According to DFT (r2SCAN), a neutral N interstitial in CaYTeSe [R3m] (28-atom cell) has a density of states within about 0.4 eV of the Fermi energy of 0.296 states/eV per atom.
At the hybrid DFT (HSE06) level, gold on the chromium site in rock salt CrN [Fm-3m, No. 225] (1-in-16 replacement) (remark: not the ground state; doubtful: the cell isn't fully relaxed) shows a density of states within about 0.4 eV of the Fermi energy of 0.036 states/eV per atom, a spin polarisation near the Fermi level of 16.06 %, a net μ_spin per cell of 46.99 Bohr magnetons and a largest on-site spin moment of 2.689 Bohr magnetons.
At the WC level, MgCoPd6 [P4/mmm] shows a density of states within about 0.4 eV of the Fermi energy of 1.103 states/eV per atom, a spin polarisation near the Fermi level of -32.68 % and a largest on-site spin moment of 2.049 Bohr magnetons.
According to DFT (LDA), gold on the silver site (next to 12 Ag) in Ag4 Pt1 [R-3m, No. 166] (1-in-28 replacement) has a density of states within about 0.4 eV of the Fermi energy of 0.334 states/eV per atom.
At the DFT-PBEsol level, As1 Co5 Cr1 [P4/mmm, No. 123] shows a density of states within about 0.4 eV of the Fermi energy of 1.040 states/eV per atom, a spin polarisation near the Fermi level of -18.62 % and a largest on-site spin moment of 0.697 Bohr magnetons.
At the DFT (LDA) level, ordered Hf0.25Zr1.75S [Cmc2_1, No. 36] (pair in the far arrangement) shows a density of states within about 0.4 eV of the Fermi energy of 0.588 states/eV per atom.
At the MS-B86bl level, Hf4 P5 [I4/m, No. 87] shows a density of states within about 0.4 eV of the Fermi energy of 0.273 states/eV per atom.
At the DFT (LDA) level, La1 Pt2 Zn3 [P6/mmm, No. 191] shows a density of states within about 0.4 eV of the Fermi energy of 0.495 states/eV per atom.
According to DFT-PBEsol, zirconium on the niobium site in ordered Ta0.5Nb0.5W [P4/mmm, No. 123] (1-in-8 replacement) has a density of states within about 0.4 eV of the Fermi energy of 0.762 states/eV per atom.
According to hybrid DFT (HSE06), a neutral Ga vacancy in V6PtGa [Pm-3] (32-atom cell) has a density of states within about 0.4 eV of the Fermi energy of 0.751 states/eV per atom.
At the DFT-PBEsol level, cobalt on the copper site in Cu1 O1 [P4_2/mmc, No. 131] (1-in-16 replacement) shows a density of states within about 0.4 eV of the Fermi energy of 0.616 states/eV per atom, a spin polarisation near the Fermi level of -6.65 %, a net μ_spin per cell of 0.997 Bohr magnetons and a largest on-site spin moment of 0.790 Bohr magnetons.
According to DFT (r2SCAN), Hf3Nb3TiC7 [Cm] has a density of states within about 0.4 eV of the Fermi energy of 0.242 states/eV per atom.
At the hybrid DFT (HSE06) level, Zr5Te6 [P-3m1] shows a density of states within about 0.4 eV of the Fermi energy of 0.420 states/eV per atom.
According to DFT-PBEsol, Ta substituting for Ti in HfTiGe4 [C2/m] (1 in 6) has a density of states within about 0.4 eV of the Fermi energy of 0.538 states/eV per atom.
At the DFT-PBEsol level, La2 Pd1 Si3 [Fmmm, No. 69] shows a density of states within about 0.4 eV of the Fermi energy of 0.463 states/eV per atom.
At the hybrid DFT (HSE06) level, Al4 Ba2 Ga3 Si1 [P-4m2, No. 115] (remark: doubtful) shows a density of states within about 0.4 eV of the Fermi energy of 0.175 states/eV per atom.